crystal; symmetry; case; theory; remark; result
MgO; Fm-3m; C on O's site, net spin 2 μB at charge 0 and 1 μB at charge -1; HISS; -; "mass-weighted displacement ΔQ between charge states 0 and -1 1.41 amu^½ Å; max. atomic displacement, 0/-1 0.10 Å"
gallium phosphide (GaP); F-43m; Si_P substitutional defect at a 30° Shockley partial with Ga core, Burgers vector 1/6⟨112⟩, line along ⟨110⟩, glide plane (111), core structure: glide set, with its core atoms paired along the line, one defect per 15.4 Å of line; HSE06 on r2SCAN geometries; "the same calculation in r2SCAN missed its lab check in Si; includes the potential of a charged line, which depends on the cell"; defect–dislocation interaction energy at defect charge q = -1, with attraction counted as positive 0.15 eV
non-defective Si-N bond near the interface of a nitrided SiO2 layer on Si(001); -; 1.5 Å into the amorphous SiO2 from interface 1, total charge 0, reaction: Si-N + HCl → Si-Cl + H-N; r2SCAN + transition-state theory with a kT/h prefactor; "one path at one site in one model; may include a change elsewhere in the stack; not checked against measurements"; "log10(k_forward [s⁻¹]), ZPE included, at 125 °C -22.1; log10(k_forward [s⁻¹]), ZPE included, at 400 °C -7.5; log10(k_reverse [s⁻¹]) at 125 °C, incl. ZPE -14.3; log10(k_reverse [s⁻¹]) at 400 °C, incl. ZPE -2.9"
Al2O3 (amorphous) on Ga2O3(-201) (β phase); -; "O vacancy (charge +2; 4.4 Å into the amorphous Al2O3 from the interface; nearest its centre are Al at 2.1 Å, Al at 2.2 Å and Al at 2.2 Å) in a stack"; PBEsol on HSE06 geometries; "atoms' shifts narrowly missed their lab check; one small model of the interface; the glass has partly ordered"; "initial-state Al 2p BE with the defect minus that without it, for one atom 2.1 Å from the defect center 1.56 eV; initial-state Al 2p core-level shift (CLS) in binding energy due to the defect for a single atom at 2.2 Å from its centre (lower in value of 2 inequivalent sites there) 0.99 eV; initial-state Al 2p BE shift due to the defect for the atom with the higher of 2 distinct values 2.2 Å from its center 1.15 eV; initial-state O 1s BE with the defect minus that without it, for one atom 2.2 Å from the defect center 2.16 eV; initial-state O 1s BE with the defect minus that without it, for one atom 2.3 Å from the defect center 1.55 eV; initial-state O 1s BE with the defect minus that without it, for one atom 2.4 Å from the defect center 0.97 eV"
cubic BN (F-43m) doped with S on 1.56% of the N sites (1.3×10²¹ cm⁻³); -; neutral dopants in a periodic supercell, undoped r2SCAN lattice parameters, without SOC; TASK on r2SCAN geometries; the same calculation in HSE06 missed its lab check; "optical mass for the same number of electrons added to the frozen bands of the undoped host 0.397 m_e; unscreened ħω_p (undoped host, rigid bands, same electron concentration) 2.15 eV"
O vacancy next to 2 substitutional N on 2 neighboring O sites, near the interface of amorphous HfO2 on amorphous Al2O3; -; at a depth of 0.1 Å in amorphous Al2O3 from interface 1; hybrid DFT (HSE06); "one site in one model; shallow levels aren't counted; the defect moves or rebonds away from this site; includes a wider rearrangement of the stack; a more oxidized form may be more stable"; "energetically favored charge state with the Fermi level at the top of the valence band of amorphous HfO2 6 e; thermodynamically stable charge state for E_F at the a-HfO2 CBM -2 e"
wurtzite AlN with Sr on 8.33% of the cation sites and Hf on 8.33% of the cation sites; -; stress-free, one quasi-random Al40Sr4Hf4N48 cell, lowest unconstrained path found for polarization reversal in 48 formula units; HSE06 on r2SCAN+rVV10 geometries; not checked against measurements; polarisation switching barrier 71.8 meV per formula unit
reaction Ru(dmpd)2* → Ru(CH3C(CH)CHC(CH2)CH3)(dmpd)* + H* on Ru(0001) precovered with 5.0 O per nm²; -; 1.59 nm² cell, dmpd: 2,4-dimethylpentadienyl; harmonic transition-state theory on r2SCAN+rVV10//rev-vdW-DF2; "the same calculation in rev-vdW-DF2 missed its lab check on clean surfaces' barriers; may be too fast, as any rise to the separated fragments isn't counted"; "log10 k_f(200 °C) in s⁻¹ 11.4; log10 k_f(300 °C) in s⁻¹ 11.8; log10 k_f(400 °C) in s⁻¹ 12.1"
wurtzite aluminum nitride; -; substitutional Co on the Al site (CoAl), charge +1, spin 5/2, about C3v symmetry, nucleus: Al with 4 N at 1.88 to 1.92 Å, 3.1 Å from the atom with the most spin, mean of 3 alike; r2SCAN on HSE06 geometries; the isotropic part lacks core polarization; "²⁷Al isotropic hyperfine coupling constant -0.40 MHz; axial part b of the aluminum-27 hyperfine interaction (A∥ = A_iso + 2b) 0.88 MHz"
gaseous Ni(SiClF2)(tmeda)Cl; -; tmeda: tetramethylethylenediamine; ωB97X-D3(BJ); -; permanent electric dipole moment (μ) 11.33 D
rutile tin dioxide; P4_2/mnm; O monovacancy (VO), total magnetization (μB): 0 for q = +2, 1 for q = +1; HISS; such barriers missed their lab check, and real ones can be far lower; classical hole capture barrier at charge +1 from the configuration coordinate diagram 1.05 eV
NH3* → NH2* + H* on acac-precovered Mo(110) (1.7 acac/nm²); -; 1.75 nm² cell, acac: acetylacetonate; harmonic transition-state theory on rev-vdW-DF2; "this method missed its lab check on clean surfaces' barriers; the search may have missed a lower arrangement of the layer"; "log10 k_f(200 °C) in s⁻¹ 6.3; log10 k_f(300 °C) in s⁻¹ 7.4; log10 k_f(400 °C) in s⁻¹ 8.1; log₁₀(k_−1/s⁻¹), reverse step, per site with θ = 1 for each reacting adsorbate, T = 300 °C -2.0"
H2O2* → OOH* + H* step on the (111) facet of Rh precovered with 1.3 hfac per nm²; -; 1.57 nm² cell, hfac: hexafluoroacetylacetonate; optB88-vdW//rev-vdW-DF2; "the same calculation in rev-vdW-DF2 missed its lab check on clean surfaces' barriers; any barrier to entering the layer is left out; only an estimate, as no saddle converged; a reactant or product has no intact minimum"; transition-state energy relative to the gas-phase reactant -0.11 eV
amorphous SiCN:H dielectric whose H atomic fraction is 21% (represented by Si46N32C26H28); -; one CH4 molecule, at one cell's bottleneck, in a ring of 9 Si, 4 C and 5 N atoms, centred 1.18 Å from the nearest atom of the undisturbed glass, closest contact H to H 1.65 Å, at the transition state; r2SCAN+rVV10; "the glass is a bond-switching model; for the intact gas, which may also react with the glass"; "net charge of the molecule from Bader analysis -0.01 e; greatest distance between bonded atoms of the molecule 1.088 Å; maximum displacement d_max of any glass atom 1.26 Å; glass deformation energy E_def 1.36 eV"
Mo substituting for Al at the Σ5 (310)[001] symmetric tilt grain boundary in θ-CuAl2; -; with 2.2 solute atoms per square nanometre; LAK + Landauer transport; "the same calculation in r2SCAN missed its lab check on pure metals' clean boundaries; may include another fault beside the boundary; may not be converged"; "solute contribution to the specific grain boundary resistance 0.497 fΩ m²; ASR (area-specific resistance) 1.02 fΩ m²; average electron reflection coefficient 48.1 %; Landauer conductance divided by cross-sectional area 0.4712 ×10¹⁵ S/m²"
cubic indium phosphide; F-43m; substitutional Sb on the In site (SbIn), ground-state configuration in each charge state; DD-r2SCAN; -; elastic dipole P at charge +1, Fermi level at the valence band maximum, with P_ij = P δ_ij (positive for expansion of the host) 3.8 eV
(2×1)-reconstructed Si0.5Ge0.5(100) with each dimer atom capped by a single H; -; "surface Si atom (bonded to 2 Ge, and to N of the adsorbate; level with the adsorbate-free surface's top heavy atom) beside intact adsorbed NH, at a coverage of 0.82/nm²"; r2SCAN ΔSCF on r2SCAN+rVV10 geometries; "one random arrangement of the alloy; at best metastable, as a reacted form is lower; a bond of the surface opens"; "E_B(Si 2p3/2) (adsorbate-free surface E_vac = 0, calibrated to one experimental line) 104.34 eV; XPS chemical shift of Si 2p3/2 from the substrate component 0.39 eV; Si 2p3/2 initial-state shift vs. the substrate line -0.13 eV; final-state term of ΔE_B(Si 2p3/2) relative to the substrate peak 0.52 eV"
monoclinic ZrO2; P21/c; Ru on Zr's site, charge +2, spin 1, about C1 symmetry, nucleus: Zr with 7 O at 2.04 to 2.27 Å, 3.45 Å from the atom with the most spin; r2SCAN on HSE06 geometries; the ground state is unsure; integrated spin magnetization in the atom's Voronoi volume 0.003 electrons
wurtzite gallium nitride; P6_3mc; pair made of substitutional O on the N site and substitutional Li on the Ga site (ON–LiGa), charge +1, spin 1, about C1 symmetry, nucleus: Ga with 4 N at 1.93 to 1.95 Å, 1.95 Å from the atom with the most spin, the highest in isotropic coupling's size of 3 such; PBEsol on HSE06 geometries; -; "e²qQ/h for ⁶⁹Ga 8.51 MHz; integrated spin magnetization in the atom's Voronoi volume 0.001 electrons"
N(CH3)2 on the Al-terminated (110) surface of Al3Ti precovered with 11.4 C/nm²; -; simulation cell of 1.4 nm² in the surface plane; RPBE//rev-vdW-DF2; "the same calculation in rev-vdW-DF2 missed its lab check on clean surfaces; the surface itself rearranges; an adsorbed state may be short-lived; may include a further rebuilding of the surface"; "formation energy referenced to gas-phase CH4, NH3 and H2 0.67 eV; adsorption energy penalty vs. the clean surface (positive = weaker binding) -1.11 eV"
SiMe3(NMe2) adsorbed on fluorinated α-Al2O3(0001), with 5.1 terminal F and 5.1 bridging F per nm²; -; coverage 0.73 per nm², intact; rev-vdW-DF2//r2SCAN+rVV10; "not checked against measurements; a bond of the surface opens"; adsorption energy, negative when adsorption is favourable -1.35 eV
clean β-Si3N4(10-10) surface; -; Cl atom (bonded to B) of intact adsorbed BCl3, at a coverage of 0.76/nm²; HSE06 ΔSCF on r2SCAN+rVV10 geometries; "its lab check passed, but had no case like this; at best metastable, as a reacted form is lower; a bond of the surface opens"; E_B(Cl 2p3/2) (adsorbate-free surface E_vac = 0, calibrated to one experimental line) 206.35 eV
amorphous In-Ga-Zn oxide (In:Ga:Zn = 2:3:1); -; "O atom (bonded to 1 In and 2 Ga; 3.69 Å from the defect) at an O vacancy holding one H (charge +1; as H on metal; the missing O was bonded to 2 In, 1 Ga and 1 Zn; nearest metals Ga at 2.1 Å, In at 2.2 Å, Zn at 2.3 Å, In at 2.9 Å and Ga at 3.5 Å)"; LAK on r2SCAN geometries; "such values missed their lab check; a learned potential made the glass"; oxygen-17 quadrupolar coupling C_Q 4.90 MHz
amorphous indium gallium oxide with an atomic In:Ga ratio of 1:2; -; "In atom (neighbours O at 2.08, 2.19, 2.19, 2.21, 2.27 and 2.47 Å; nearest metal Ga at 3.12 Å; 3.1 Å from the defect) at interstitial H (charge +1; as a hydroxyl; nearest metals Ga at 2.4 Å, In at 2.6 Å, In at 2.7 Å, In at 2.9 Å and Ga at 3.1 Å)"; r2SCAN ΔSCF; "not checked against measurements; a learned potential made the glass; without the cell's charged background, about 0.2 eV higher per unit of positive charge"; In 3d core-level shift (CLS) from the mean In binding energy in the pristine film 0.24 eV